crystal; symmetry; theory; remark; energy of mixing from MnCo2Ni and MnCu2Ni in the P4/mmm structure [meV/atom]
Ni2CuCo3Mn2; Fmmm; BEEF-vdW; doubtful; 18.15